First-principles data

compound; system; functional; remark; C_Q(¹¹⁵In) [MHz]; asymmetry ηQ of the quadrupole coupling tensor
a-InGaZnO4 cooled at a rate of 270 × 10¹² K/s; "In atom (with a share of the trapped electrons; neighbours O at 2.08, 2.11 and 2.21 Å; nearest metal Ga at 2.74 Å; 1.24 Å from the defect) at an O vacancy (charge 0; the missing O was bonded to 1 In, 2 Ga and 1 Zn; nearest metals In at 1.2 Å, Ga at 1.7 Å, Ga at 2.3 Å, Zn at 2.6 Å and In at 3.6 Å)"; HSE06 on r2SCAN geometries; "such values missed their lab check, which had only other elements; a learned potential made the glass"; 333; 0.47